At the r2SCAN level, the (010) surface of BiSn4PTe4 [Cm] (remark: perhaps lowered by a distortion) shows a specific surface energy of 0.3 J m⁻². At the r2SCAN+rVV10 level, GeTe$_2$ [Ibam, orthorhombic] shows a formation energy of 0.0 eV per atom. According to r2SCAN, the orthorhombic BaCeO$_3$(0 1 0) surface [Pnma, orthorhombic] has a specific surface energy of 0.8 J m⁻². At the PBEsol level, the Ca$_2$Pt$_3$In(10-11) surface [R-3m, rhombohedral] shows a vacuum work function of 3.1 eV. At the Boltzmann equation in PET-MAD, on a structure that the potential relaxed and DFT didn't level, CsCu$_3$O$_2$ [P-3m1, trigonal] (temperature: 300) shows a mean lattice thermal conductivity κ$_L$ at 300 K (BTE, machine learning potential) of 1.18 W/m-K, a highest principal lattice thermal conductivity at 300 K from the Peierls–Boltzmann equation with a machine-learned force field of 1.48 W/m-K, a smallest principal value of the MLIP-based BTE lattice thermal conductivity tensor at 300 K of 0.58 W/m-K, a κ$_L$ anisotropy (max/min) at 300 K from the phonon BTE with an ML potential of 2.55, an orientation-averaged phonon thermal conductivity at 300 K excluding phonon-isotope scattering (BTE with MLIP force constants) of 1.19 W/m-K and an avg. phonon linewidth/frequency (300 K, BTE, ML potential) of 4.00 %. According to r2SCAN, Ag$_3$HgNbO$_4$ [P1, triclinic] has a net magnetic moment μ of 0.0 μB per atom. At the the Boltzmann equation for a metal (r2SCAN, scaled by Ziman's formula, with PBEsol's spin-orbit correction) level, PtCuBe$_2$ [Fm-3m, cubic] (spin-orbit: if heavy) shows a r2SCAN Ziman electron-phonon resistivity at 77 K, SOC-corrected where applicable of 1.39 micro-ohm cm. According to HSE06+D3, InGaTe2 [Pm] has a net magnetic moment μ of 0.0 μB per atom. According to HSE06 with spin-orbit coupling, Cu$_2$SiTe$_2$Se [Cmc2$_1$, orthorhombic] has a theoretical band gap of 0.9 eV. At the isotropic Eliashberg theory in r2SCAN level, Zr$_2$InN MAX phase shows an isotropic Eliashberg T$_c$ of 0.5 K. According to r2SCAN+U, BaYCu11O8 [P2221] has a formation energy of -1.2 eV per atom. At the Boltzmann equation in PET-MAD, on a structure that the potential relaxed and DFT didn't level, Rb$_2$AgIn$_3$Te$_6$ [C2/c, monoclinic] (temperature: 300) shows an avg. phonon linewidth/frequency (300 K, BTE, ML potential) of 9.00 %. At the r2SCAN level, Si$_6$P [Pnma, orthorhombic] shows a current spin polarisation (positive for majority spin) of 0.00 %, a smallest principal plasma frequency of 2.87 eV, a ħω_p (largest principal component) of 5.32 eV, a ρ$_{0λ}$ of 22.5 10⁻¹⁶ Ω m², a minimum ρλ over the transport axes of 14.4 10⁻¹⁶ Ω m² and a worst-axis ρλ product of 38.2 10⁻¹⁶ Ω m². According to PBEsol, HfZrBe4 [P6/mmm] has a formation energy of -0.2 eV per atom. According to r2SCAN, Hf$_2$O$_3$ [P-4m2, tetragonal] has a crystal density of 12.25 g/cm3, an energy above the convex hull of competing phases of 108 meV per atom, a cohesion energy of 7.57 eV per atom and a density of states at the Fermi level of 0.12 per eV per atom. According to strained cells' stresses (r2SCAN+U+rVV10), Cd2Ni3O8 [C2/m] (temperature: 600, bands: hse06, carriers: holes, doping: 19) has a longitudinal modulus used as AMSET input of 249 GPa.